Within SevenNet-l3i5 (machine-learned potential), the Hg2S3Zn(010) surface (Cmc21) (3.5 Å film) is found to have a surface energy of 0.14 J m-2.